Within HSE06 hybrid DFT, the F_O-Fᵢ associate in monoclinic ZrO₂ (No. 14) (charge -1, spin 1/2, on the O site with 3 Zr at a mean 2.09 Å, about C1 symmetry, nucleus: Zr with 6 O at 2.13 to 2.30 Å and 2 F at 2.31 to 2.52 Å, with the most spin) is found to have a Voronoi atomic spin population ρ of 0.525 electrons, a spin-up minus spin-down s occupation in the atom's PAW sphere of 0.043 electrons, a PAW-sphere p spin population of the atom of -0.002 electrons, an integrated d spin density inside the atomic PAW sphere of 0.399 electrons and a f-projected spin magnetization within the atom's PAW sphere of 0.001 electrons.
A Mo atom (bonded to 6 C) of intact adsorbed Mo(CO)6 on bare, unpassivated (001) surface of the monoclinic polymorph of HfO₂ (coverage 0.95 × 10¹⁴ cm⁻²) was studied in r²SCAN on r²SCAN+rVV10 geometries (remark: the surface is metastable, as it has a lower form; a bond of the surface opens), where its ground-state Bader charge of Mo equals 1.42 e, its Bader charge of Mo with the core hole (hole charge included) equals 1.12 e and its Bader electron gain ΔN of the adsorbate in response to core ionization (overestimates the transferred charge) equals 0.17.
Within r²SCAN+rVV10 with HSE06 band edges, Asᵢ in ZnTe (No. 216) (under the most favourable growth conditions for the dopant, Δμ_As = 0 eV relative to the elemental phase) (remark: a lower state may be missing; not checked against measurements) is found to have an energy of formation for net charge +2 with the electron chemical potential at the VBM of 2.13 eV, an energy of formation for net charge +1 with the electron chemical potential at the VBM of 2.08 eV and an energy of formation for net charge -1 with the electron chemical potential at the VBM of 4.23 eV.
Within HSE06 hybrid DFT, V_O in zircon-type ZrSiO₄ (overall spin moment 0 μB when the defect charge is 0, 1 μB when it is -1) is found to have a mass-weighted structural difference ΔQ = (Σ mi ΔR_i²)^½ between charge states 0 and -1 of 1.70 amu^½ Å and a largest atom displacement on changing charge state, 0/-1 of 0.13 angstrom.
CH₂NHC* dissociation to CHNHC* + H* on the CoSi₂(110) surface exposing both Co and Si was studied in harmonic transition-state theory on optB88-vdW//rev-vdW-DF2 (remark: the same calculation in rev-vdW-DF2 missed its lab check on barriers), where its decadic logarithm of the forward rate coefficient in s⁻¹ at 200 °C equals 7.7, its decadic logarithm of the forward rate coefficient in s⁻¹ at 300 °C equals 8.7, its decadic logarithm of the forward rate coefficient in s⁻¹ at 400 °C equals 9.3 and its lg(k_rev/s⁻¹) at 300 °C, site-normalised, unit coverages equals 8.9.
interstitial H in amorphous In-Ge-O with an In/Ge atomic ratio of 5/1 (realization no. 3 of the 155-atom cell) was studied in r2SCAN meta-GGA (remark: a learned potential made the glass; not checked against measurements), where its mean relative energy of all O-site configurations vs. the lowest-energy structure found, charge +1 equals 0.72 eV and its root-mean-square deviation of the site energy from its mean over all O sites, q = +1 equals 0.34 eV.
Ru diffusion along the bcc Mo Σ3[11̄0](112) STGB was studied in DFT (PBEsol) (remark: the same calculation in r2SCAN missed its lab check), where its substitutional Ru energy relative to the most stable Ru site there equals 0.00 eV and its energy of the Ru_Mo–V_Mo pair relative to the most stable Ru state there equals 2.48 eV.
Within DD-r²SCAN, Taᵢ in wurtzite GaN (No. 186) (N↑ − N↓ equivalent to 1 μB at q = +4 and 0 μB at q = +3, higher-lying local minimum at q = +3) (remark: the same atoms are lower as another defect; an unsure charge correction) is found to have a mass-weighted structural difference ΔQ = (Σ mi ΔR_i²)^½ between charge states +4 and +3 of 7.55 amu^½ Å and a largest atom displacement on changing charge state, +4/+3 of 0.40 angstrom.
Within optB88-vdW on rev-vdW-DF2 geometries, an ordered monolayer of the alcohol C4H10O (R-OH → RO* + H*, R = butyl, H* on a surface anion) on bare rutile SnO2(110) (remark: this kind of calculation missed its lab check; sensitive to the slab's thickness; at one density or more, protons moved, so the layer isn't quite the equation's product) is found to have an optimal packing density among 2.33, 3.11 and 4.66 (lowest energy per molecule) of 2.33 molecules/nm².
Within HSE06 on r²SCAN+rVV10 geometries, non-polar orthorhombic (Pbcn) Hf0.5Zr0.5O2 with N on 1.56% of the anion sites and F on 1.56% of the anion sites (fully relaxed, single Hf₁₆Zr₁₆O₆₂NF SQS) (remark: not checked against measurements) is found to have a calculated VBM–CBM gap (counting any defect levels) of 5.4 eV.
Within HSE06 ΔSCF on r²SCAN geometries, an O atom (neighbours Ga at 1.83 Å (which has 4 O), Ga at 1.99 Å (5 O), Zn at 2.05 Å (4 O), Zn at 2.43 Å (5 O)) in amorphous ternary oxide containing gallium and zinc in a mole ratio of 1 to 2 (defect-free, melt-quenched sample 6) (remark: not checked against measurements; a learned potential made the glass) is found to have an O 1s core-level shift (CLS) from the mean O binding energy in the pristine film of -0.17 eV.
Li on C's site in 4H-SiC (P63mc) (4H polytype, quasi-cubic (k) C site, charge +1, Li relaxed off the site, like an interstitial beside a vacancy, no free-carrier scattering, averaged over directions) was studied in PBEsol (partly with r²SCAN force constants) + T-matrix and Boltzmann transport (remark: the same calculation in r2SCAN missed its lab check on dopants that give free carriers; the defect's scattering is probably a little low; from a small supercell, whose images affect the defect strongly; sensitive to a small gap between the defect's levels), where its 300 K lattice thermal conductivity at a defect density of 1E17 cm-3 equals 422 W/m·K, its kL (300 K, defect conc. 1e18 cm⁻³) equals 393 W/m·K, its phonon contribution to the thermal conductivity at 300 K with 1 × 10¹⁹ defects per cm³ equals 280 W/m·K and its lattice contribution to the thermal conductivity at 300 K with 1 × 10²⁰ defects per cm³ equals 126 W/m·K.
Al(CH₃)₃ on acac-precovered Rh(111) (1.9 acac/nm²) (1.57 nm² cell, acac: acetylacetonate) was studied in RPBE//rev-vdW-DF2 (remark: the same calculation in rev-vdW-DF2 missed its lab check on clean surfaces; an adsorbed state may be short-lived), where its surface binding energy of the adsorbate, Eb (negative if bound) equals -0.10 eV.
Within LAK with a full core hole on r²SCAN geometries, an O atom (neighbours Ga at 1.84 Å (which has 4 O), Ga at 1.88 Å (5 O), Zn at 1.97 Å (4 O)) in amorphous ternary oxide containing gallium and zinc in a mole ratio of 2 to 1 (defect-free quenched configuration #2, spectral broadening 1 eV, measured ZnO peak used as the energy calibration standard) (remark: not checked against measurements; a learned potential made the glass) is found to have a X-ray absorption cross section at the single peak of the oxygen K edge of 1.04 Mb.
Within RPBE//rev-vdW-DF2, an adlayer of CH3CH(CH2)CH3 on Al-terminated D023-ZrAl3(110) (1.47 nm² cell) (remark: not checked against measurements) is found to have an E_f per adsorbate at 0.7 nm⁻² (average, referenced to CH₄(g) and H₂(g)) of 3.08 eV, an E_f per adsorbate at 1.4 nm⁻² (average, referenced to CH₄(g) and H₂(g)) of 3.11 eV, an E_f per adsorbate at 2.0 nm⁻² (average, referenced to CH₄(g) and H₂(g)) of 3.11 eV, an E_f per adsorbate at 2.7 nm⁻² (average, referenced to CH₄(g) and H₂(g)) of 3.14 eV, an E_f per adsorbate at 3.4 nm⁻² (average, referenced to CH₄(g) and H₂(g)) of 3.21 eV and an E_f per adsorbate at 4.1 nm⁻² (average, referenced to CH₄(g) and H₂(g)) of 3.32 eV.
diffusion of nitrogen along the Σ3 (111)[11̄0] symmetrical tilt grain boundary in face-centered cubic iridium was studied in DFT (PBEsol) (remark: the same calculation in r2SCAN missed its lab check), where its substitutional N energy relative to the most stable N site there equals 0.84 eV and its relative energy of interstitial N, referenced to the most stable N state there equals 0.00 eV.
Bi_Mo in 2H-MoSe₂ (Δμi = 0 for all elements, relative to the elemental phases) was studied in HSE06 hybrid DFT (remark: not converged with the cell's size; a hybrid suits this metal reservoir poorly; not checked against measurements), where its defect formation energy with EF halfway between the VBM and CBM equals 5.11 eV, its favoured charge state with the Fermi energy at the middle of the band gap equals -1 e and its energy of formation for net charge -1 with the electron chemical potential at the VBM equals 5.82 eV.
Within r²SCAN+rVV10, the reaction Cl(g) → Cl(surface) on initially bare Si(111), with adatoms and rest atoms (2×2), after adsorbing 7.8 Cl per nm² (1.53 nm² cell) (remark: this method missed its lab check on metals; a rebuilt layer, which a real surface needn't reach) is found to have a cumulative average reaction energy up to this coverage, starting from zero of -4.03 eV.
Within r²SCAN+rVV10, the etch step (*N)SiF3 + CH3F(g) → *N(CH3) + SiF4(g) (CH3F breaking the last Si-N back bond; once the site has reacted with 2 HF) on β-phase Si₃N₄ (0001) surface functionalized with fluorine at 6.0 atoms/nm² and NH at 6.0 groups/nm² (1.50 nm² surface cell) (remark: this method missed its lab check on barriers) is found to have an E_act (adsorbed reactants → TS) of 3.11 eV, an energy of the transition state with respect to the infinitely separated reactants of 2.67 eV, a backward activation energy Ea,b (adsorbed products as reference) of 3.78 eV and an overall activation energy (maximum energy rise from any state to any later state, desorption included) of 3.11 eV.
defect complex of an oxygen vacancy and an added hydrogen atom near the a-HfO₂/a-In₂O₃ heterointerface (0.6 Å deep in a-In₂O₃, measured from interface 1) was studied in HSE06 hybrid DFT (remark: one site in one model; includes a wider rearrangement of the stack; a lower structure may be missing; the passivant doesn't stay bonded at the defect; its depth differs with its charge; not checked against measurements), where its H binding energy relative to interstitial H 4.9 Å into a-In₂O₃, positive if bound, EF at the VBM of a-In₂O₃ equals -0.45 eV, its binding energy (positive if bound) relative to interstitial H 4.9 Å into the amorphous In₂O₃, Fermi level at mid-gap of amorphous In₂O₃ equals -0.45 eV and its EB, positive when bound, relative to interstitial H 4.9 Å deep in amorphous In₂O₃, EF = E_CBM of amorphous In₂O₃ equals -0.45 eV.
The Mg_Ga-Mg_Ga associate in monoclinic Ga₂O₃ (charge 0, spin 1, on the Ga site with 4 O at a mean 1.84 Å and the Ga site with 6 O at a mean 2.00 Å, about C1 symmetry, nucleus: Mg with 4 O at 1.87 to 1.99 Å, part of the defect, 1.97 Å from the atom with the most spin) was studied in HSE06 hybrid DFT, where its ²⁵Mg quadrupolar coupling constant CQ equals -17.0 MHz, its quadrupolar asymmetry parameter ηQ equals 0.10, its Voronoi atomic spin population ρ equals -0.007 electrons, its spin-up minus spin-down s occupation in the atom's PAW sphere equals -0.003 electrons and its PAW-sphere p spin population of the atom equals -0.003 electrons.
the surface reaction MoOI₄_ads → MoOI₃_ads + I_ads on tetragonal MoSi₂(110) terminated by both Mo and Si atoms was studied in rev-vdW-DF2, where its stretched Mo-I bond length in the TS geometry (bond breaking) equals 3.82 angstrom, its abs(ν_imag) at the TS, rigid slab equals 36 cm-1, its q_Bader(ads) at the TS equals -1.82 e and its zero-point energy contribution to the forward activation barrier equals -0.01 eV.
Within G0W0@ωB97X-D3(BJ)//ωB97X-D3(BJ), gaseous Si(CH2SiMe3)F3 (name: trifluoro(trimethylsilylmethyl)silane) is found to have an IE of occupied level 13, numbered from the top with degenerate levels merged of 16.5 eV, an IE of occupied level 14, numbered from the top with degenerate levels merged of 17.1 eV, an IE of occupied level 15, numbered from the top with degenerate levels merged of 18.0 eV and an IE of occupied level 16, numbered from the top with degenerate levels merged of 19.8 eV.
Within DD-PBE0 on HSE06 geometries, the Al_Hf-Hᵢ associate in ordered Hf₀.₅Zr₀.₅O₂ (No. 7) (polar orthorhombic phase, Hf and Zr in alternate (001) planes, charge -1, spin 1/2, about C1 symmetry, nucleus: O with 2 Hf at 2.13 to 2.26 Å and 2 Zr at 2.15 to 2.21 Å, 2.21 Å from the atom with the most spin) (remark: this charge is never the stable one) is found to have an isotropic hyperfine parameter a for ¹⁷O of -6.47 MHz, a ¹⁷O anisotropic hfi parameter (A∥ − a)/2 of -5.12 MHz and a Voronoi atomic spin population ρ of 0.064 electrons.
Within LAK on r²SCAN geometries, a Ga atom (bonded to 4 O; 3.71 Å from the defect) at interstitial H (charge -1; as H on metal; nearest metals In at 1.9 Å, In at 2.0 Å, Ga at 3.2 Å, Ga at 3.2 Å and In at 3.5 Å) in amorphous ternary oxide containing indium and gallium in a mole ratio of 1 to 2 (remark: such values missed their lab check; a learned potential made the glass; usually not the lowest form at this charge; includes a lasting rearrangement of the glass) is found to have a quadrupole interaction constant C_Q of the ⁷¹Ga nucleus of 22.5 MHz.
Within ωB97M-V without VV10//ωB97X-D3(BJ), gaseous PMe2(NEtMe) (name: (ethylmethylamino)dimethylphosphine) is found to have a molecular dipole moment of 1.29 D.
Within PBEsol on HSE06 geometries, Ni_Ti in anatase TiO₂ (No. 141) (charge +1, spin 1/2, about Cs symmetry, nucleus: Ti with 6 O at 1.81 to 2.17 Å, 2.17 Å from the atom with the most spin) (remark: hardly checked against measurements for such a metal; a lower, rearranged state exists) is found to have an isotropic part of the ⁴⁷Ti hyperfine tensor of 1.76 MHz and a dipolar hyperfine constant T for ⁴⁷Ti (A∥ = a_iso + 2T) of 0.11 MHz.
Within ωB97M-V//ωB97X-D3(BJ), gaseous TePh2 (name: diphenyltellurium) is found to have a Te 5p character of the vertically ionized orbital of 79 %, a C 2p character of the vertically ionized orbital of 20 % and a r_rms of the orbital vacated on vertical ionisation of 2.2 angstrom.
An In atom (bonded to 5 O; to 6 O without the defect; 3.90 Å from the defect) at interstitial H (charge -1; as a hydroxyl; nearest metals In at 2.6 Å, In at 2.7 Å, In at 2.7 Å, In at 2.8 Å and In at 2.9 Å) in amorphous In2O3 was studied in r2SCAN meta-GGA (remark: such values missed their lab check, which had only other elements; a learned potential made the glass; it may ionize in a larger cell; metals trap two of the electrons, and in HSE06 such forms are almost never as stable as charge +1; includes a lasting rearrangement of the glass), where its QCC C_Q for In-115 equals 169 MHz and its ηQ equals 0.34.
The 12 O atoms (those within 4 Å of the defect) at an O vacancy (charge 0; the missing O was bonded to 1 Ga and 3 Zn; nearest metals Ga at 1.6 Å, Zn at 1.6 Å, Zn at 2.1 Å, Zn at 2.4 Å and Ga at 3.4 Å) in amorphous InGaZnO_x (In/Ga/Zn molar ratio 1/3/6) was studied in r2SCAN meta-GGA (remark: not checked against measurements; a learned potential made the glass), where its mean O 1s binding energy shift in the initial-state approximation, relative to the same atoms without the defect equals 0.03 eV.
Within rev-vdW-DF2, the reaction Ru(hfac)2(CO)2(g) + 8 chd(g) → Ru(s) + 9 C6H6(g) + 6 CO(g) + 12 HF(g) (chd: 1,3-cyclohexadiene, hfac: hexafluoroacetylacetonate) (remark: this method missed its lab check, putting depositions too far uphill) is found to have an E_elec(products) − E_elec(reactants) of -1.73 eV, a reaction free energy at 200 °C with each gas at 1 bar of -15.41 eV, a reaction free energy at 300 °C with each gas at 1 bar of -18.02 eV and a reaction free energy at 400 °C with each gas at 1 bar of -20.64 eV.
Within LAK on r²SCAN geometries, an H atom (neighbours Ga at 1.67 Å (which has 4 O), In at 2.07 Å (5 O); nearest O at 2.36 and 2.39 Å) at an O vacancy holding one H (charge -1; as H on metal; the missing O was bonded to 3 In and 1 Ga; nearest metals In at 1.9 Å, Ga at 2.1 Å, In at 2.1 Å, In at 2.6 Å and In at 3.3 Å) in amorphous ternary oxide containing indium and gallium in a mole ratio of 2 to 1 (remark: such values missed their lab check, which had only other elements; a learned potential made the glass; the structure isn't a minimum in HSE06; it may ionize in a larger cell; metals trap two of the electrons, and in HSE06 such forms are almost never as stable as charge +1) is found to have a quadrupolar coupling C_Q(²H) of 0.054 MHz and a ηQ of 0.54.